Calculations on Pt3Ni2Ge2Si3 in Cmmm with r2SCAN+rVV10 (remark: doubtful: it includes the strain energy of another functional's geometry) yield a formation energy from the elements of -0.2 eV atom⁻¹.

With rSCAN, we obtain for a 2D sheet of cadmium(II) iodide an electron effective mass m* of 0.47 mₑ.

With GGA-PBE, we obtain for orthorhombic GeSi3C3Sn in Pmm2, #25 (+1.5% uniaxial deformation along [100]) (remark: doubtful) an E(ε) − E(0) of 2.307 meV atom⁻¹.

Calculations on monoclinic W2Mo2S7Se in Pm, #6 (ε_biax = -1.5% in the (001) plane) with PBE+D3(BJ) yield a cell volume per atom of 17 Å3/atom.